Calculated properties

Compound & Symmetry & Case & Functional & Remark & Result \\
\hline
wurtzite GaN & - & germanium–iron defect pair (Ge_{Ga}–Fe_{Ga}), charge +1, spin 5/2, about Cs symmetry, nucleus: Ga with 4 N at 1.93 to 1.99 Å, 3.18 Å from the atom with the most spin, mean of 2 alike & DD-PBE0 on HSE06 geometries & - & quadrupole coupling eQVzz/h of ⁶⁹Ga 12.6 MHz; net spin on the atom (in its Voronoi cell) 0.010 electrons \\
near-interfacial H_i defect in an a-HfO2/a-Al2O3 stack & - & 1.1 Å deep in the amorphous Al2O3 measured from interface #1, number of bonds: 1 to O for charge +1 e, 1 to Al and 1 to Hf for charge -1 e & DFT (r2SCAN) & one site in one model; its depth differs with its charge; the same calculation in HSE06 missed its lab check & transition level above valence band of amorphous HfO2 (+1/-1) 2.81 eV \\
CC(O)CHC(O)O(ads) on Rh(100) & - & - & optB88-vdW//rev-vdW-DF2 & the same calculation in rev-vdW-DF2 missed its lab check & formation energy (against CH4(g), H2O(g) and H2(g)) 5.07 eV \\
niobium carbide NbC & Fm-3m, No. 225 & oxygen trapped by the carbon vacancy, O adjacent to 6 Nb & r²SCAN+rVV10 on rescaled r²SCAN geometries & not checked against measurements & binding energy of interstitial O to the vacancy (positive if they attract, without zero-point energy) 4.65 eV; binding energy of interstitial O to the vacancy (positive if they attract, with zero-point energy from r2SCAN) 4.66 eV \\
ceria (CeO2) & Fm-3m & Au on Ce's site & hybrid DFT (HSE06) & a further charge may be stable & highest stable charge 1 e \\
dimerized Si(100)-(2×1) with one terminal Si-I bond per dimer atom & - & etch step (*Si)2(*SiI)SiI + H2O(g) + H2O(g) → (*Si)2(*SiI)Si(OH) + HI(g) + H2O(g) (H2O replacing I, with a second H2O as the proton's relay), cell area 1.18 nm² & transition-state theory on HSE06-D3(BJ)//r²SCAN+rVV10 & r2SCAN+rVV10 missed its lab check on barriers; a higher saddle may lie on the way; includes the strain of a crowded layer & log10 of the rate constant of crossing the barrier in s⁻¹ (from the adsorbed state, 25 °C) -10.1; log10 of the rate constant of crossing the barrier in s⁻¹ (from the adsorbed state, 250 °C) -2.4; log10 of the rate constant of crossing the barrier in s⁻¹ (from the adsorbed state, 600 °C) 1.5 \\
oxidation of the Ge–Si bond in Ge(SiH3)2(OH)-SiH3 (a cluster model of SiGe) by aqueous H2O2 in the presence of NH3 & - & 3 extra explicit H2O, preassociated etchant at 1 mol/L, multistep oxidation & r²SCAN-D4/SMD//B3LYP-D4 & this method missed its lab check; the change with temperature is unreliable; ωB97M-V's barriers for Ge and SiGe are far above those from measured etch rates & log10 of the Eyring rate per bond in s⁻¹ (80 °C, 1 mol/L of preassociated etchant) 5.5 \\
Mo-Al compound Mo3Al & Pm-3n, No. 223 & carbon trapped by the molybdenum vacancy & RPBE on rescaled r²SCAN geometries & not checked against measurements & log10 of the vacancies per host atom needed to trap half of the C (100 °C) -22.3; log10 of the vacancies per host atom needed to trap half of the C (400 °C) -12.7; log10 of the vacancies per host atom needed to trap half of the C (800 °C) -8.3 \\
CH3OH* → CH3O* + H* step on the (0001) facet of Ru precovered with 1.3 DMPD per nm² & - & 1.59 nm² cell, dmpd: 2,4-dimethylpentadienyl & harmonic transition-state theory on optB88-vdW//rev-vdW-DF2 & the same calculation in rev-vdW-DF2 missed its lab check on clean surfaces' barriers; any barrier to entering the layer is left out & log10 of the reaction probability per collision from the gas (300 °C, if the layer doesn't block it) -1.0 \\
zircon-type ZrSiO4 & - & yttrium–nitrogen defect pair (Y_{Zr}–N_{O}), charge 0, spin 1, about Cs symmetry, nucleus: O with 1 Si at 1.60 Å and 2 Zr at 2.14 to 2.28 Å, 2.7 Å from the atom with the most spin, mean of 2 alike & hybrid DFT (HSE06) & the sign means little, as η is near 1 & quadrupole coupling eQVzz/h of ¹⁷O -2.46 MHz; field-gradient asymmetry η 0.94 \\
nitrogen dangling bond with two Si neighbours and one Ga neighbour plus an added H atom, near the interface of Si3N4 grown on the polar faces of Al0.25Ga0.75N & - & a-Si3N4, 1.4 Å from interface 1 on metal-polar Al0.25Ga0.75N(0001) & HISS & one site in one model; a metastable level in HSE06; the glass itself may hold the carrier; a lower structure may be missing; involves a charge at which the stack's own anions bond to each other; the defect moves or rebonds away from this site; the carrier is trapped on other atoms nearby; the same calculation in HSE06 missed its lab check & transition level above valence band of Al0.25Ga0.75N (+2/+1) 0.84 eV \\
an O vacancy near the interface of SiO2 on Si0.75Ge0.25(001) strained to Si & - & 5.7 Å into the amorphous SiO2 from interface 1, total charge 0, reaction: Si-Si + NH3 → Si-NH2 + H-Si & hybrid DFT (HSE06) & one path at one site in one model; an end point may not be fully relaxed; may include a change elsewhere in the stack; not checked against measurements & energy of the transition state relative to the neutral site alone and NH3 in the gas 0.92 eV; energy of the final state relative to the neutral site alone and NH3 in the gas -1.29 eV \\
a-InGaZnO4 cooled at a rate of 3 × 10¹² K/s & - & O atom (bonded to 1 In, 1 Ga and 2 Zn; 2.73 Å from the defect) at an O vacancy (charge +2; the missing O was bonded to 2 In and 1 Ga; nearest metals In at 2.0 Å, Ga at 2.1 Å, Ga at 2.5 Å, In at 2.7 Å and Ga at 3.3 Å) & LAK on r²SCAN geometries & such values missed their lab check; a learned potential made the glass & quadrupole coupling C_Q of ¹⁷O 3.71 MHz \\
theta-Al2O3 & - & fluorine–fluorine defect pair (F_{O}–F_{O}), ground-state structure at each charge state q & DFT (r2SCAN) & not checked against measurements & relaxation volume (charge 0) 6.1 Å³; slope of the formation energy with tensile biaxial strain in the (001) plane (charge 0) -113 meV/%; slope of the formation energy with tensile strain under uniaxial stress along [100] (charge 0) -23 meV/% \\
amorphous indium gallium zinc oxide with an atomic ratio of In:Ga:Zn = 10:1:1 & - & In atom (bonded to 5 O; 2.26 Å from the defect) at an O vacancy with one H 3.6 Å away (charge -1; as H on metal; the missing O was bonded to 3 In and 1 Zn; the metals nearest to the vacant site are In at 1.7 Å, In at 2.0 Å, In at 2.3 Å, In at 3.5 Å and In at 3.9 Å) & DFT (r2SCAN) & such values missed their lab check, which had only other elements; a learned potential made the glass; it may ionize in a larger cell; metals trap two of the electrons, and in HSE06 such forms are almost never as stable as charge +1 & quadrupole coupling C_Q of ¹¹⁵In 295 MHz; field-gradient asymmetry η 0.29 \\
amorphous Ga-Zn oxide (Ga:Zn = 2:1) & - & Zn atom (bonded to 5 O; to 4 O without the defect; 2.36 Å from the defect) at interstitial H (charge +1; as a hydroxyl; nearest metals Zn at 2.4 Å, Ga at 2.4 Å, Ga at 2.5 Å, Zn at 2.6 Å and Ga at 2.7 Å) & LAK on r²SCAN geometries & such values missed their lab check; a learned potential made the glass & quadrupole coupling C_Q of ⁶⁷Zn -14.7 MHz \\